DFT results

RbTmSiSe4 in P21/m | r2SCAN+rVV10 shifted to the HSE06 gap | refractive index at long wavelengths: 2.31 | electronic permittivity: 5.32 | refractive index at 589 nm: 2.42 | birefringence at long wavelengths: 0.106 | birefringence at 589 nm: 0.137 | Abbe number: 15
TiMoAuAl in Pmmm | DFT (r2SCAN) | nearest neighbours (Au–Al): 2.67 Å | nearest neighbours (Ti–Mo): 2.67 Å
GaNbO4 in Pnc2 | DFT (r2SCAN) | mean Bader charge (Ga): 2.05 e | mean Bader charge (Nb): 2.88 e | mean Bader charge (O): -1.23 e
SrBiSb in Cmcm | r2SCAN+rVV10 | mean Bader basin volume (Sr): 20.2 Å³ | mean Bader basin volume (Bi): 37.7 Å³ | mean Bader basin volume (Sb): 38.7 Å³
CrNi12Zn3 in P4/mmm | DFT (r2SCAN) | mean Bader basin volume (Cr): 9.6 Å³ | mean Bader basin volume (Ni): 11.2 Å³ | mean Bader basin volume (Zn): 10.4 Å³
Tl3Bi2InS6 in C2/m | r2SCAN+rVV10 | electrons per atom (filled shells, Tl 6s): 1.9 | band centre from the valence band top (filled shells, Tl 6s): -4.39 eV | electrons per atom (filled shells, Tl 6p): 1.0 | electrons per atom (filled shells, Bi 6s): 2.0 | band centre from the valence band top (filled shells, Bi 6s): -9.93 eV | electrons per atom (filled shells, Bi 6p): 2.1
Ca2CoAlO5 in P1 | hybrid DFT (HSE06) | computed least direct gap: 2.08 eV
LaCrIrO6 in P-31c | r2SCAN+U | electrons per atom (filled shells, Ir 5d): 6.1 | band centre from the valence band top (filled shells, Ir 5d): -4.87 eV | electrons per atom (filled shells, O 2p): 4.8 | band centre from the valence band top (filled shells, O 2p): -3.52 eV
CoNi2InC in P4/mmm | DFT (r2SCAN) | shear modulus: 84.5 GPa | Young's modulus: 222 GPa | Poisson ratio: 0.32 | density: 8.91 g/cm³ | hydrostatic bulk modulus: 201 GPa | universal anisotropy index: 0.25
Ba3Pd2Ag4 in C2/m | DFT (r2SCAN) | interband ε2 (0.5 eV): 5.2 | interband ε2 (0.75 eV): 6.9 | interband ε2 (1 eV): 13 | interband ε2 (1.25 eV): 18 | interband ε2 (1.5 eV): 16 | interband ε2 (2 eV): 12
RaMg2OsH8 in P42/mmc, 189Os Mössbauer effect | DFT (r2SCAN) | isomer shift against a source of ¹⁸⁹Ir (Os): 0.30 mm/s
HoCuAs2 in P4/nmm | DFT (r2SCAN) | formation energy: -0.94 eV/atom
CaRh2B2 in I4/mmm | DFT (r2SCAN) | absorption of a small sphere in water (400 to 700 nm): 18 μm²/μm³ | absorption of a small sphere in water (700 to 1350 nm): 9.3 μm²/μm³
Pd3Bi2S2 in C2/m | DFT (r2SCAN) | formation energy: -0.38 eV/atom
Fr2SeI4 in I4/mmm | r2SCAN+rVV10 | volume: 52.0 Å³/atom
Zr3Ru2 in P4/mmm | DFT (r2SCAN) | unscreened plasma energy of free electrons: 3.69 eV | least unscreened plasma energy over polarisations: 2.87 eV | lowest plasmon: 12.56 eV | sunlight absorbed by an opaque piece: 42 % | daylight through a 10 nm film: 20 % | width of hyperbolic range: 0.00 eV